| Compound | Space group | Case | Functional | Result |
|---|---|---|---|---|
| Y4Ag2InGa | R-3m | - | r²SCAN+D3(BJ)-ATM | V/N 24.1 A^3/atom |
| LaNiCuAl2(1 0 0) slab | P4/nmm | 6.3 Å film | DFT (PBEsol) | work function 3.65 eV |